Relaxed structures from a DFT study of these cases:
- As on Si's site with added H near the interface of HfO2/SiO2 on Si0.75Ge0.25(001) strained to Si
- As on Si's site near the interface of HfO2/SiO2 on Si0.75Ge0.25(001) strained to Si

They can include metastable forms and reference structures, such as a clean host or a free molecule. Learned potentials proposed many of the starting structures, and made any amorphous part.

A periodic cell (AsGe22H5Hf33O130Si99), relaxed in r2SCAN:
290
Lattice="10.8885 0 0 0 10.8885 0 1.0626 -0.3853 38.1647" pbc="T T T"
O 2.855 2.758 0.074
O 8.323 8.127 0.123
Si 4.059 3.857 0.217
Si 9.486 9.265 0.196
Si 1.605 1.743 0.322
Si 2.009 7.053 0.286
Si 4.084 9.381 0.269
Si 7.215 6.974 0.398
Si 7.516 1.794 0.475
Si 9.156 3.564 0.474
Ge 2.841 0.049 1.53
Si 0.256 8.132 1.491
Si 8.526 0.046 1.627
Si 5.692 2.764 1.594
Si 3.08 5.501 1.63
Ge 5.599 8.175 1.623
Ge 8.316 5.38 1.724
Ge 0.078 2.749 1.758
Si 4.312 1.365 2.924
Ge 1.569 4.206 2.987
Si 9.822 6.781 2.951
Si 1.535 9.514 2.959
Ge 7.033 9.607 2.96
Si 6.931 4.075 3.12
Si 4.346 6.799 3.1
Si 9.779 1.285 3.165
Ge 2.951 2.73 4.336
Ge 8.415 8.15 4.333
Si 5.627 0.032 4.364
Si 8.362 2.704 4.42
Si 0.215 5.502 4.427
Si 2.923 8.192 4.361
Si 5.66 5.454 4.491
Si 0.274 10.836 4.455
Si 6.99 1.359 5.744
Si 1.612 1.364 5.777
Si 4.267 4.098 5.774
Si 9.752 4.089 5.773
Si 1.579 6.847 5.752
Si 7.051 6.807 5.792
Si 4.299 9.537 5.759
Si 9.758 9.509 5.757
Si 2.977 0.041 7.149
Ge 8.377 -0.008 7.117
Si 0.251 2.732 7.139
Ge 5.621 2.711 7.132
Si 5.663 8.153 7.135
Ge 2.918 5.473 7.159
Si 8.416 5.467 7.155
Ge 11.08 8.142 7.165
Si 9.784 1.361 8.483
Ge 7.008 4.113 8.525
Si 7.03 9.48 8.501
Ge 1.588 9.566 8.529
Si 4.306 1.362 8.573
Si 1.567 4.102 8.561
Si 4.323 6.803 8.554
Si 9.732 6.785 8.587
Si 5.7 -0.048 9.84
Si 11.058 0.001 9.902
Ge 8.411 2.694 9.878
Si 2.975 2.783 9.922
Si 8.376 8.174 9.933
Si 11.096 5.447 9.952
Si 5.654 5.456 9.957
Ge 2.961 8.172 9.956
Si 1.553 1.403 11.142
Si 7.09 1.229 11.202
Si 9.699 4.098 11.274
Si 6.989 6.843 11.29
Si 1.503 6.862 11.333
Si 4.392 9.557 11.271
Si 9.699 9.553 11.343
Si 4.235 4.212 11.38
H 6.179 2.118 11.953
Ge 2.991 0.12 12.489
Ge 11.046 2.661 12.556
Ge 8.336 5.478 12.679
Si 2.9 5.61 12.715
Si 11.07 8.224 12.717
Si 8.329 -0.017 12.752
Ge 5.68 8.196 12.756
As 4.964 3.435 13.546
Ge 1.541 4.085 13.891
Si 1.655 9.651 13.897
Si 9.73 1.312 14.051
Si 9.709 6.861 14.108
Si 4.176 1.298 14.188
Si 4.23 6.924 14.196
Si 7.036 4.238 14.284
Ge 7.046 9.561 14.323
Si 10.897 5.216 15.244
Si 0.488 0.188 15.33
Si 2.524 2.49 15.299
Si 8.711 2.957 15.347
Si 3.261 8.786 15.363
Si 5.082 10.416 15.435
Si 5.863 5.874 15.529
Si 8.248 7.911 15.664
O 9.813 4.092 15.826
O 1.369 1.465 15.856
O 6.968 6.973 16.032
H 0.786 5.823 16.345
O 3.015 3.317 16.607
O 8.166 2.182 16.679
O 11.159 10.192 16.702
H 5.347 -0.052 16.84
O 2.477 8.647 16.832
O 5.095 5.456 16.907
O 8.952 8.141 17.134
Si 1.273 9.353 17.687
O 6.443 3.551 18.033
Si 7.832 2.725 18.17
Si 2.567 3.399 18.155
O 10.007 5.924 18.161
O 1.041 3.989 18.266
Si 5.295 4.665 18.29
Si 9.797 7.517 18.379
O 11.245 8.239 18.423
O 9.192 3.487 18.665
O 2.673 1.926 18.786
O 3.807 4.24 18.812
Si 10.472 4.506 18.82
O 1.959 10.286 18.819
O 7.426 1.514 19.137
O 5.95 5.568 19.465
Si 2.05 0.76 19.694
O 8.998 7.749 19.801
O 11.43 1.264 20.052
O 6.644 10.077 20.147
Si 7.508 0.553 20.42
O 10.694 4.757 20.391
O 9.103 0.258 20.61
O 2.903 0.556 21.046
Si 6.374 5.183 20.981
Si 10.37 1.028 21.223
O 7.814 4.523 21.261
Si 9.183 7.992 21.397
Hf 5.983 8.798 21.474
O 5.267 4.15 21.602
O 6.369 6.658 21.68
O 7.05 1.218 21.811
O 3.235 5.751 21.827
O 10.352 8.954 21.758
Hf 9.701 4.46 22.003
O 4.134 8.224 22.047
O 10.019 2.416 22.065
O 9.306 6.581 22.249
O 7.84 8.572 22.22
O 2.835 3.133 22.33
O 1.534 7.692 22.316
Si 3.871 4.358 22.355
O 11.026 0.277 22.504
Si 2.998 7.178 22.534
O 5.377 10.273 22.74
Hf 3.133 1.025 22.953
O 11.28 4.811 23.312
Hf 0.68 9.229 23.293
Hf 7.568 6.633 23.5
O 2.571 9.947 23.457
Hf 6.563 0.844 23.699
O 4.888 1.952 23.749
O 1.577 1.804 23.9
O 3.825 4.593 24.012
O 6.457 5.002 23.98
Hf 10.421 1.532 24.124
O 8.847 4.86 24.117
O 8.395 1.975 24.168
O 3.332 7.199 24.209
O 5.866 7.609 24.208
Hf 1.832 3.82 24.337
Hf 4.426 9.186 24.29
O 11.45 7.821 24.826
Hf 10.418 6.026 24.898
O 10.622 10.592 24.897
O 8.719 7.448 24.953
Hf 5.026 5.914 25.145
O 6.209 10.139 25.053
O 3.705 0.327 25.22
Hf 7.489 3.599 25.173
O 10.986 3.066 25.421
O 1.367 5.472 25.632
O 6.568 1.663 25.708
Hf 4.53 2.19 25.885
O 2.704 3.001 26.061
O 5.575 4.002 26.09
Hf 2.145 7.308 26.172
O 3.705 8.763 26.193
O 6.69 6.259 26.482
O 3.748 6.013 26.669
O 8.59 9.759 26.686
O 9.777 5.984 26.772
Hf 6.805 -0.257 26.918
Hf 8.285 7.576 26.947
O 1.443 0.764 27.008
O 1.269 9.108 27.03
Hf 10.509 10.408 26.951
O 7.985 3.745 27.065
Hf 3.008 10.463 27.066
O 9.913 1.441 27.19
Hf 0.927 2.703 27.317
O 4.681 0.876 27.513
O 6.483 8.801 27.714
Hf 6.498 4.903 28.05
O 1.934 6.892 28.232
O 9.961 7.933 28.182
O 7.257 1.119 28.35
O 10.379 3.901 28.361
Hf 8.866 2.482 28.535
O 2.23 3.779 28.478
O 4.894 3.652 28.609
Hf 3.367 5.459 28.651
O 8.01 6.159 28.709
Hf 9.943 5.841 28.911
O 5.213 6.373 29.006
O 2.759 9.708 29.027
O 10.608 10.322 29.034
Hf 0.822 8.499 29.137
Hf 5.588 1.867 29.36
O 0.915 1.854 29.504
Hf 5.756 8.311 29.546
O 7.288 3.456 29.56
O 5.402 10.467 29.815
O 3.72 1.491 30.053
O 11.058 6.922 30.273
O 9.268 1.868 30.43
Hf 2.348 2.953 30.356
O 2.898 5.096 30.538
O 7.373 8.185 30.522
Hf 10.89 0.476 30.742
Hf 3.6 10.346 30.677
O 9.526 4.653 30.891
O 4.392 8.452 31.044
O 0.907 9.346 31.045
O 5.841 2.49 31.392
Hf 7.918 3.228 31.55
O 1.938 0.84 31.757
O 1.044 3.672 31.806
Si 10.565 4.487 32.109
Si 7.7 8.388 32.091
O 3.49 3.362 32.228
O 7.063 4.915 32.222
Hf 11.153 7.852 32.297
O 9.87 0.078 32.431
O 2.381 7.195 32.414
O 9.16 7.828 32.361
O 7.449 9.937 32.458
Hf 2.501 5.167 32.613
Si 4.822 2.584 32.667
O 7.793 1.69 32.783
O 11.222 5.796 32.778
O 6.488 7.576 32.908
O 3.202 9.82 32.854
O 4.254 1.098 33.036
Si 8.395 0.229 33.071
Si 2.74 0.458 33.144
O 4.713 5.926 33.092
Hf 4.043 7.933 33.113
O 9.743 3.567 33.205
Si 6.363 5.922 33.239
O 5.435 3.303 33.998
O 11.191 8.705 34.087
O 1.917 0.763 34.462
O 2.428 5.169 34.574
O 8.25 0.041 34.694
O 7.176 5.821 34.651
Si 9.968 3.414 34.867
O 3.404 7.585 34.97
O 11.497 2.867 35.201
O 8.778 2.484 35.407
O 9.628 4.894 35.409
O 9.251 7.451 35.39
O 3.479 2.528 35.475
Si 5.107 2.781 35.525
Si 10.751 8.119 35.516
Si 1.947 1.948 35.579
Si 8.481 6.042 35.606
Si 2.429 6.421 35.594
Si 7.795 1.216 35.704
O 6.183 1.545 35.661
O 11.81 6.952 35.877
O 5.445 3.777 36.774
O 10.814 9.195 36.763
O 1.855 1.259 37.042
O 2.841 5.846 37.062
O 7.87 5.965 37.109
O 8.124 0.747 37.205
H 5.802 9.567 37.227
H 10.723 3.619 37.325
O 4.032 7.897 37.958

A periodic cell (AsGe22H5Hf33O130Si99, charge +1, net moment 1 μB), relaxed in r2SCAN:
290
Lattice="10.8885 0 0 0 10.8885 0 1.0626 -0.3853 38.1647" pbc="T T T"
O 2.83 2.788 0.094
O 8.3 8.155 0.142
Si 4.039 3.882 0.21
Si 9.469 9.287 0.189
Si 1.585 1.765 0.319
Si 1.991 7.072 0.283
Si 4.064 9.407 0.269
Si 7.198 6.993 0.392
Si 7.496 1.818 0.475
Si 9.138 3.588 0.476
Ge 2.822 0.075 1.534
Si 0.236 8.154 1.488
Si 8.51 0.069 1.626
Si 5.669 2.798 1.593
Si 3.064 5.525 1.632
Ge 5.58 8.195 1.621
Ge 8.297 5.403 1.728
Ge 0.057 2.768 1.76
Si 4.286 1.402 2.921
Si 9.799 6.809 2.948
Ge 1.547 4.23 2.982
Si 1.51 9.54 2.956
Ge 7.011 9.632 2.954
Si 6.9 4.111 3.122
Si 4.325 6.825 3.102
Si 9.756 1.308 3.168
Ge 2.919 2.755 4.347
Ge 8.394 8.179 4.338
Si 5.608 0.071 4.352
Si 8.327 2.728 4.41
Si 0.19 5.524 4.421
Si 2.9 8.221 4.356
Si 0.249 -0.032 4.46
Si 5.64 5.492 4.506
Si 6.973 1.378 5.747
Si 9.708 4.115 5.749
Si 1.554 6.872 5.739
Si 4.274 9.587 5.736
Si 1.573 1.385 5.792
Si 4.25 4.119 5.772
Si 7.031 6.854 5.813
Si 9.735 9.532 5.769
Ge 8.354 0.015 7.141
Ge 5.604 2.727 7.132
Si 11.053 2.744 7.127
Ge 2.894 5.499 7.142
Si 5.651 8.251 7.128
Si 2.956 0.06 7.152
Si 8.4 5.487 7.156
Ge 11.061 8.159 7.168
Si 9.725 1.381 8.54
Si 1.483 4.127 8.489
Ge 6.987 4.132 8.523
Si 4.3 6.89 8.481
Ge 1.558 9.591 8.533
Si 4.283 1.388 8.575
Si 9.704 6.812 8.591
Si 7.003 9.555 8.569
Si 2.87 2.8 9.819
Si 5.663 0.035 9.948
Si 11.042 0.013 9.929
Si 11.076 5.457 9.937
Si 5.636 5.562 9.851
Ge 2.948 8.194 9.944
Ge 8.345 2.728 9.965
Si 8.354 8.188 9.954
Si 4.11 4.335 11.085
Si 1.574 1.398 11.156
Si 9.723 4.102 11.297
Si 1.534 6.827 11.31
Si 6.984 6.819 11.299
Si 4.38 9.537 11.299
Si 7.111 1.23 11.4
Si 9.724 9.514 11.364
H 4.973 3.412 12.004
Ge 2.994 0.091 12.531
Ge 11.071 2.645 12.569
Ge 8.345 5.447 12.697
Si 2.94 5.566 12.672
Si 11.101 8.161 12.701
Si 8.396 -0.092 12.846
Ge 5.687 8.169 12.769
As 5.997 2.371 13.169
Ge 1.616 4.048 13.875
Si 1.679 9.561 13.899
Si 9.809 1.289 14.092
Si 9.773 6.793 14.112
Si 4.293 1.161 14.248
Si 4.24 6.861 14.179
Si 7.129 4.103 14.309
Ge 7.053 9.463 14.382
Si 0.584 0.146 15.322
Si 2.675 2.503 15.272
Si 11.01 5.187 15.276
Si 8.841 2.928 15.427
Si 3.25 8.676 15.402
Si 5.821 5.724 15.49
Si 5.077 10.254 15.533
O 1.607 1.357 15.735
Si 8.274 7.778 15.653
O 9.972 4.037 15.882
O 7.069 6.701 15.884
H 0.898 5.839 16.351
O 3.058 3.322 16.606
O 8.268 2.142 16.731
O 11.215 10.227 16.725
O 2.441 8.565 16.848
O 5.089 5.407 16.902
H 5.324 10.68 16.938
O 8.898 8.038 17.143
Si 1.276 9.329 17.718
O 6.516 3.559 17.979
Si 7.883 2.709 18.209
Si 2.608 3.357 18.168
O 10.058 5.888 18.158
O 1.092 3.963 18.283
Si 5.339 4.627 18.299
Si 9.782 7.468 18.398
O 11.2 8.243 18.418
O 2.694 1.86 18.736
O 9.244 3.462 18.704
O 3.865 4.168 18.826
O 1.994 10.233 18.844
Si 10.524 4.484 18.854
O 7.407 1.525 19.169
O 5.984 5.543 19.458
Si 2.084 0.726 19.703
O 8.987 7.699 19.81
O 0.58 1.243 20.051
O 6.665 10.062 20.15
Si 7.53 0.534 20.435
O 10.743 4.761 20.414
O 9.132 0.258 20.568
O 2.948 0.548 21.045
Si 6.401 5.175 20.988
Si 10.392 1.017 21.215
O 7.841 4.511 21.248
Si 9.196 7.976 21.405
Hf 5.998 8.796 21.496
O 5.29 4.146 21.602
O 6.395 6.654 21.673
O 10.377 8.938 21.726
O 7.095 1.184 21.835
O 3.254 5.739 21.824
O 10.038 2.406 22.05
Hf 9.72 4.449 22.018
O 4.146 8.213 22.025
O 7.863 8.568 22.23
O 2.863 3.119 22.326
O 9.323 6.57 22.259
O 1.55 7.679 22.309
Si 3.892 4.349 22.358
O 11.028 0.26 22.5
Si 3.015 7.169 22.528
O 5.38 10.273 22.75
Hf 3.16 1.017 22.965
O 11.297 4.8 23.316
Hf 0.692 9.214 23.284
Hf 7.584 6.633 23.512
O 2.58 9.937 23.452
Hf 6.582 0.832 23.722
O 4.911 1.949 23.757
O 1.59 1.795 23.891
O 3.839 4.586 24.014
O 6.472 5.001 23.979
Hf 10.436 1.52 24.125
O 8.863 4.851 24.116
O 8.412 1.973 24.172
O 3.349 7.196 24.204
O 5.877 7.61 24.197
Hf 1.848 3.81 24.343
Hf 4.431 9.183 24.3
O 11.465 7.811 24.82
Hf 10.431 6.018 24.905
O 10.633 10.583 24.896
O 8.734 7.443 24.959
Hf 5.038 5.911 25.145
O 6.216 10.131 25.065
O 3.713 0.323 25.215
Hf 7.502 3.594 25.177
O 11.001 3.055 25.42
O 1.381 5.463 25.636
O 6.585 1.656 25.72
Hf 4.544 2.187 25.893
O 2.717 2.992 26.063
O 5.587 3.999 26.087
Hf 2.154 7.301 26.175
O 3.713 8.758 26.197
O 6.699 6.257 26.48
O 3.759 6.01 26.669
O 8.598 9.755 26.69
O 9.789 5.978 26.776
Hf 6.813 -0.264 26.933
O 1.45 0.76 27.009
Hf 8.295 7.573 26.954
O 1.275 9.103 27.029
Hf 10.516 10.405 26.953
O 7.994 3.743 27.068
Hf 3.013 10.46 27.067
O 9.919 1.438 27.193
Hf 0.933 2.699 27.322
O 4.688 0.868 27.515
O 6.493 8.792 27.722
Hf 6.505 4.901 28.051
O 1.94 6.886 28.233
O 9.969 7.929 28.186
O 7.263 1.115 28.361
O 10.385 3.897 28.366
Hf 8.871 2.479 28.539
O 2.237 3.772 28.481
O 4.9 3.645 28.603
Hf 3.373 5.453 28.653
O 8.017 6.157 28.709
Hf 9.949 5.837 28.915
O 5.219 6.367 29.01
O 2.762 9.705 29.026
O 10.613 10.318 29.035
Hf 0.829 8.496 29.138
Hf 5.592 1.865 29.364
O 0.916 1.849 29.507
O 7.291 3.454 29.562
Hf 5.76 8.306 29.551
O 5.402 10.461 29.816
O 3.724 1.49 30.058
O 11.063 6.921 30.278
O 9.27 1.867 30.436
Hf 2.348 2.95 30.361
O 2.9 5.095 30.541
O 7.377 8.187 30.529
Hf 10.89 0.474 30.745
Hf 3.6 10.344 30.676
O 9.526 4.654 30.894
O 4.393 8.45 31.048
O 0.913 9.347 31.047
O 5.843 2.489 31.396
Hf 7.919 3.229 31.551
O 1.939 0.844 31.76
O 1.044 3.675 31.81
Si 10.566 4.491 32.111
Si 7.7 8.39 32.097
O 3.489 3.363 32.232
O 7.062 4.915 32.227
Hf 11.152 7.852 32.294
O 9.87 0.077 32.438
O 2.381 7.198 32.419
O 9.16 7.829 32.371
O 7.449 9.938 32.469
Hf 2.502 5.17 32.612
Si 4.822 2.586 32.668
O 7.795 1.694 32.793
O 11.222 5.798 32.784
O 6.486 7.577 32.911
O 3.204 9.824 32.859
Si 8.396 0.232 33.076
Si 2.74 0.462 33.146
O 4.254 1.105 33.051
O 4.71 5.927 33.097
Hf 4.043 7.937 33.113
O 9.741 3.573 33.21
Si 6.359 5.923 33.239
O 5.431 3.311 34
O 11.193 8.708 34.088
O 1.914 0.769 34.465
O 2.421 5.175 34.58
O 8.248 0.049 34.703
O 7.171 5.825 34.655
Si 9.962 3.423 34.867
O 3.403 7.592 34.976
O 11.489 2.876 35.212
O 8.774 2.496 35.42
O 9.625 4.901 35.417
O 9.248 7.459 35.401
O 3.473 2.536 35.488
Si 5.099 2.791 35.522
Si 10.748 8.126 35.513
Si 1.94 1.956 35.575
Si 8.476 6.049 35.603
Si 2.424 6.431 35.592
Si 7.789 1.229 35.703
O 6.177 1.559 35.672
O 11.809 6.966 35.895
O 5.43 3.792 36.774
O 10.801 9.208 36.762
O 1.841 1.272 37.046
O 2.838 5.858 37.067
O 7.863 5.977 37.111
O 8.109 0.763 37.214
H 5.782 9.595 37.231
H 10.712 3.65 37.333
O 4.007 7.927 37.971

A periodic cell (AsGe22H5Hf33O130Si99, charge +2), relaxed in r2SCAN:
290
Lattice="10.8885 0 0 0 10.8885 0 1.0626 -0.3853 38.1647" pbc="T T T"
O 2.854 2.764 0.119
Si 4.061 3.861 0.202
O 8.324 8.136 0.168
Si 9.491 9.269 0.179
Si 1.601 1.748 0.308
Si 2.013 7.048 0.264
Si 4.09 9.387 0.254
Si 7.221 6.972 0.381
Si 7.517 1.797 0.457
Si 9.163 3.568 0.459
Ge 2.843 0.05 1.532
Si 0.263 8.134 1.487
Si 8.528 0.052 1.626
Si 5.696 2.77 1.598
Si 3.082 5.502 1.63
Ge 5.603 8.177 1.625
Ge 8.323 5.377 1.727
Ge 0.073 2.75 1.766
Si 4.311 1.368 2.915
Si 9.828 6.784 2.937
Ge 7.036 9.609 2.949
Ge 1.572 4.205 2.976
Si 1.534 9.515 2.953
Si 6.933 4.082 3.12
Si 4.348 6.799 3.096
Si 9.775 1.288 3.168
Ge 8.42 8.152 4.341
Si 5.626 0.032 4.369
Ge 2.946 2.725 4.352
Si 8.357 2.709 4.425
Si 0.212 5.495 4.43
Si 2.923 8.192 4.359
Si 5.667 5.463 4.499
Si 0.274 10.834 4.458
Si 6.989 1.357 5.739
Si 1.582 6.841 5.739
Si 1.599 1.356 5.791
Si 4.279 4.094 5.766
Si 9.747 4.085 5.772
Si 7.058 6.814 5.806
Si 4.298 9.534 5.754
Si 9.759 9.511 5.76
Ge 8.371 -0.004 7.129
Ge 5.623 2.702 7.143
Si 2.977 0.025 7.158
Si 0.221 2.72 7.155
Ge 2.928 5.467 7.152
Si 8.425 5.463 7.169
Ge 11.082 8.133 7.167
Si 5.67 8.171 7.154
Si 9.742 1.363 8.52
Si 1.56 4.096 8.529
Ge 7.007 4.11 8.528
Si 4.327 6.804 8.539
Si 7.022 9.517 8.531
Ge 1.578 9.555 8.532
Si 4.298 1.355 8.573
Si 9.737 6.791 8.594
Si 5.678 -0.023 9.906
Si 11.043 -0.009 9.912
Si 2.95 2.774 9.894
Si 11.127 5.44 9.935
Si 8.369 8.181 9.932
Ge 8.372 2.704 9.959
Si 5.662 5.459 9.959
Ge 2.967 8.155 9.959
Si 1.563 1.375 11.13
Si 7.054 1.233 11.339
Si 4.29 4.119 11.336
Si 9.757 4.102 11.274
Si 1.584 6.783 11.335
Si 7.015 6.828 11.284
Si 4.386 9.518 11.293
Si 9.713 9.523 11.346
Ge 2.952 0.067 12.509
Ge 11.074 2.633 12.57
As 5.649 2.606 12.719
Ge 8.437 5.509 12.664
Si 11.114 8.17 12.685
Si 8.357 -0.069 12.82
Si 2.995 5.521 12.751
Ge 5.694 8.151 12.784
H 5.739 5.162 13.133
Ge 1.537 4.083 13.907
Si 1.607 9.616 13.888
Si 6.795 4.328 13.982
Si 4.229 1.269 14.116
Si 9.735 1.336 14.069
Si 9.757 6.884 14.106
Si 4.202 6.947 14.229
Ge 7.022 9.511 14.37
Si 0.516 0.201 15.344
Si 2.624 2.545 15.275
Si 8.592 3.019 15.284
Si 10.884 5.223 15.258
Si 3.209 8.796 15.392
Si 5.056 10.408 15.451
Si 5.766 5.833 15.593
O 1.574 1.38 15.734
O 9.708 4.143 15.719
Si 8.251 7.846 15.671
O 7.055 6.766 15.926
H 0.762 5.776 16.387
O 8.017 2.282 16.606
O 3.056 3.33 16.612
O 11.17 10.253 16.724
H 5.315 -0.016 16.841
O 2.435 8.653 16.844
O 5.047 5.502 16.991
O 8.903 8.098 17.14
Si 1.247 9.37 17.728
O 6.388 3.574 18.075
O 10.001 5.91 18.148
Si 7.778 2.742 18.163
Si 2.545 3.387 18.165
O 1.011 3.963 18.21
Si 5.249 4.681 18.376
Si 9.765 7.494 18.402
O 11.198 8.246 18.4
O 9.172 3.475 18.588
O 2.648 1.897 18.74
Si 10.451 4.484 18.817
O 3.754 4.242 18.85
O 1.946 10.277 18.851
O 7.41 1.491 19.082
O 5.913 5.6 19.511
Si 2.045 0.766 19.719
O 8.97 7.732 19.805
O 11.43 1.281 20.059
O 6.645 10.071 20.13
Si 7.5 0.553 20.402
O 10.683 4.718 20.375
O 9.1 0.282 20.571
O 2.919 0.576 21.046
Si 6.383 5.193 21.019
Si 10.357 1.039 21.225
O 7.825 4.52 21.229
Si 9.182 7.999 21.406
Hf 5.99 8.811 21.49
O 5.279 4.149 21.618
O 6.394 6.67 21.703
O 10.375 8.949 21.711
O 7.043 1.228 21.785
O 3.25 5.752 21.823
Hf 9.699 4.465 22.022
O 4.142 8.225 22.025
O 10.012 2.425 22.062
O 9.304 6.586 22.247
O 7.855 8.597 22.23
O 2.842 3.137 22.332
O 1.544 7.691 22.303
Si 3.878 4.361 22.367
O 10.997 0.273 22.501
Si 3.008 7.182 22.528
O 5.373 10.287 22.736
Hf 3.142 1.032 22.971
O 11.287 4.82 23.304
Hf 0.683 9.226 23.279
O 2.569 9.95 23.444
Hf 7.576 6.656 23.527
Hf 6.568 0.858 23.692
O 4.894 1.966 23.75
O 1.57 1.806 23.89
O 3.827 4.6 24.019
O 6.465 5.017 23.978
Hf 10.419 1.529 24.133
O 8.853 4.867 24.112
O 8.394 1.983 24.155
O 3.342 7.209 24.201
O 5.871 7.628 24.212
Hf 1.833 3.823 24.337
Hf 4.426 9.198 24.294
O 11.461 7.821 24.813
Hf 10.427 6.029 24.905
O 10.628 10.589 24.895
O 8.74 7.462 24.962
O 6.21 10.155 25.044
Hf 5.03 5.924 25.146
O 3.702 0.336 25.206
Hf 7.49 3.606 25.175
O 10.986 3.076 25.416
O 1.376 5.475 25.63
O 6.573 1.672 25.704
Hf 4.535 2.201 25.888
O 2.705 3.002 26.056
O 5.578 4.012 26.087
Hf 2.149 7.314 26.168
O 3.708 8.772 26.19
O 6.7 6.262 26.477
O 3.753 6.024 26.669
O 8.592 9.763 26.685
O 9.784 5.983 26.776
Hf 6.808 -0.256 26.914
Hf 10.511 10.411 26.948
O 1.443 0.769 27.007
Hf 8.29 7.583 26.955
O 1.269 9.11 27.025
O 7.988 3.748 27.065
Hf 3.007 10.471 27.062
O 9.912 1.446 27.179
Hf 0.927 2.708 27.314
O 4.681 0.879 27.507
O 6.488 8.8 27.711
Hf 6.501 4.907 28.05
O 1.931 6.891 28.229
O 9.963 7.935 28.185
O 7.256 1.119 28.346
O 10.379 3.899 28.364
Hf 8.865 2.481 28.53
O 2.232 3.779 28.477
O 4.895 3.649 28.603
Hf 3.367 5.462 28.645
O 8.013 6.16 28.711
Hf 9.945 5.841 28.909
O 5.214 6.373 29.004
O 2.759 9.707 29.018
O 10.611 10.324 29.032
Hf 0.826 8.501 29.131
Hf 5.589 1.866 29.354
O 0.915 1.855 29.507
Hf 5.761 8.312 29.542
O 7.287 3.455 29.559
O 5.397 10.461 29.808
O 3.723 1.489 30.057
O 11.058 6.926 30.278
O 9.263 1.864 30.431
Hf 2.351 2.953 30.351
O 2.898 5.101 30.537
O 7.378 8.19 30.523
Hf 10.891 0.478 30.738
Hf 3.596 10.343 30.668
O 9.526 4.649 30.899
O 4.395 8.449 31.045
O 0.918 9.349 31.041
O 5.849 2.48 31.394
Hf 7.92 3.223 31.541
O 1.941 0.843 31.762
O 1.05 3.675 31.808
Si 10.57 4.488 32.109
Si 7.702 8.394 32.09
O 3.497 3.366 32.226
O 7.068 4.909 32.229
Hf 11.153 7.851 32.278
O 9.875 0.076 32.434
O 2.383 7.198 32.418
O 9.161 7.837 32.374
O 7.447 9.942 32.463
Hf 2.505 5.17 32.599
Si 4.826 2.584 32.661
O 7.803 1.699 32.805
O 11.223 5.798 32.782
O 6.491 7.577 32.908
O 3.212 9.823 32.86
Si 8.4 0.231 33.067
Si 2.746 0.459 33.142
O 4.255 1.11 33.063
O 4.715 5.926 33.096
Hf 4.049 7.937 33.1
O 9.756 3.567 33.216
Si 6.364 5.924 33.232
O 5.436 3.308 33.998
O 11.208 8.697 34.087
O 1.923 0.764 34.468
O 2.423 5.163 34.575
O 8.259 0.038 34.698
O 7.178 5.825 34.654
Si 9.974 3.415 34.863
O 3.414 7.586 34.978
O 11.501 2.871 35.226
O 8.796 2.484 35.437
O 9.634 4.89 35.427
O 9.261 7.45 35.414
O 3.486 2.529 35.508
Si 5.111 2.78 35.511
Si 10.765 8.112 35.504
Si 1.951 1.952 35.569
Si 8.487 6.04 35.592
Si 2.436 6.421 35.577
Si 7.802 1.218 35.691
O 6.191 1.553 35.675
O 11.825 6.96 35.912
O 5.446 3.776 36.777
O 10.812 9.197 36.763
O 1.853 1.264 37.048
O 2.855 5.838 37.056
O 7.875 5.966 37.109
O 8.115 0.742 37.208
H 5.807 9.576 37.218
H 10.756 3.647 37.332
O 4.038 7.899 37.976
